Calculated properties

Formula; Method; Optical permittivity ε_opt; ε_ionic; Refraction index; Birefringence; sub-bandgap reflectance; Optical polarizability [Å³ per formula unit]
o-HoMnO3; r2SCAN+U and HSE06; 4.92; 12.1; 2.22; 0.084; 0.143; 7.58